First-principles data

Neutral Ni_i in NiSO4 [Cmcm, No. 63] (36-atom supercell, referenced to the pure elements) was studied in N12 (remark: not the ground state; doubtful: it includes the strain energy of another functional's geometry), where its E_f equals 1.5 eV.
Within r2SCAN, neutral Ga_Sn in Fe3GaSn2 [P6/mmm, No. 191] (36-atom supercell, referenced to the pure elements) is found to have an E_f of -0.4 eV.